Computed values

r2SCAN+rVV10 predicts that a restructured surface of fluorine-containing amorphous Al2O3 following exchange of 1.8 oxygen atoms per nm² for 2 F apiece (in-plane supercell area: 1.11 nm2) (remark: a rebuilt layer, which a real surface needn't reach; from a provisional projection; one patch of a glass that a learned potential made) has an average ICOHP of uncleaved aluminum–oxygen back bonds before the surface is modified (raised surface Al with 2 added F attached) of -6.57 eV and a ⟨ICOHP⟩ of intact Al–O back bonds after modification (lifted surface Al carrying 2 added F) of -5.76 eV.

DFT (r2SCAN) predicts that Ce-doped monoclinic ZrO2 (P21/c) with 12.5% of the cations substituted and the dopants clustered on neighboring sites (supercell of Zr28Ce4O64, σ_ij = 0 for all components) (remark: not checked against measurements) has a relative energy (polar Pca2_1 phase = 0) of -24.6 meV per formula unit.